Q: What does LAK + Landauer transport give for a symmetric Σ9 (221)[1-10] tilt boundary with P-for-Ni substitution in NiAl (CsCl prototype) (1.35 solute atoms per nm²) (remark: the same calculation in r2SCAN missed its lab check on pure metals' clean boundaries; a lower structure may exist; may not be converged)?
A: The excess specific resistance relative to the clean boundary is -0.030 fΩ m², the RA is 1.15 fΩ m², the average reflection probability R is 54.8 % and the area-normalized Landauer conductance is 0.4784 ×10¹⁵ S/m².